Crystal  Space group  System  Functional  Remark  C<sub>Q</sub>(⁵⁵Mn) [MHz]
wurtzite GaN  P63mc  Be on Ga's site next to Mn on Ga's site, charge +1, spin 1, about Cs symmetry, nucleus: Mn with 4 N at 1.72 to 1.84 Å, part of the defect and with the most spin  DD-PBE0 on HSE06 geometries  not checked against measurements  -16.2